Computed values

## AgIn4Ga2 in Cc
r2SCAN results
bare plasma frequency ωpl: 4.87 eV
rms electron group velocity at EF: 7.68 ×10⁵ m/s
ρλ: 17.3 ×10⁻¹⁶ Ω m²
smallest principal plasma frequency: 4.67 eV
ωp,max: 5.10 eV
resistivity scaling figure of merit ρλ for the best axis: 15.8 ×10⁻¹⁶ Ω m²

## tetragonal CrMoV2 in #123
r2SCAN results
bare plasma frequency ωpl: 5.53 eV
rms electron group velocity at EF: 4.81 ×10⁵ m/s
ρλ: 8.18 ×10⁻¹⁶ Ω m²
smallest principal plasma frequency: 3.94 eV
ωp,max: 6.17 eV
resistivity scaling figure of merit ρλ for the best axis: 6.54 ×10⁻¹⁶ Ω m²

## rhombohedral Ga3Ir2Li3 in #160
r2SCAN results
bare plasma frequency ωpl: 5.48 eV
rms electron group velocity at EF: 6.94 ×10⁵ m/s
ρλ: 12.8 ×10⁻¹⁶ Ω m²
smallest principal plasma frequency: 3.74 eV
ωp,max: 6.17 eV
resistivity scaling figure of merit ρλ for the best axis: 10.4 ×10⁻¹⁶ Ω m²

## monoclinic Ag2CdIn2 in #12
r2SCAN results
bare plasma frequency ωpl: 6.29 eV
rms electron group velocity at EF: 11.9 ×10⁵ m/s
ρλ: 15.0 ×10⁻¹⁶ Ω m²
smallest principal plasma frequency: 6.11 eV
ωp,max: 6.39 eV
resistivity scaling figure of merit ρλ for the best axis: 14.7 ×10⁻¹⁶ Ω m²

## Cu8Ge2As in Immm
r2SCAN results
bare plasma frequency ωpl: 5.80 eV
rms electron group velocity at EF: 8.11 ×10⁵ m/s
ρλ: 12.4 ×10⁻¹⁶ Ω m²
smallest principal plasma frequency: 5.03 eV
ωp,max: 6.35 eV
resistivity scaling figure of merit ρλ for the best axis: 10.5 ×10⁻¹⁶ Ω m²

## orthorhombic Mo4TaW3 in #71
r2SCAN results
bare plasma frequency ωpl: 6.82 eV
rms electron group velocity at EF: 8.14 ×10⁵ m/s
ρλ: 9.16 ×10⁻¹⁶ Ω m²
smallest principal plasma frequency: 6.40 eV
ωp,max: 7.20 eV
resistivity scaling figure of merit ρλ for the best axis: 8.30 ×10⁻¹⁶ Ω m²

## tetragonal IrPdRh4 in #123
r2SCAN results
bare plasma frequency ωpl: 7.64 eV
rms electron group velocity at EF: 4.67 ×10⁵ m/s
ρλ: 4.32 ×10⁻¹⁶ Ω m²
smallest principal plasma frequency: 7.01 eV
ωp,max: 7.94 eV
resistivity scaling figure of merit ρλ for the best axis: 3.99 ×10⁻¹⁶ Ω m²

## monoclinic As2CoCuHf4 in #6
r2SCAN results
bare plasma frequency ωpl: 1.80 eV
rms electron group velocity at EF: 1.98 ×10⁵ m/s
ρλ: 32.1 ×10⁻¹⁶ Ω m²
smallest principal plasma frequency: 1.23 eV
ωp,max: 2.11 eV
resistivity scaling figure of merit ρλ for the best axis: 23.6 ×10⁻¹⁶ Ω m²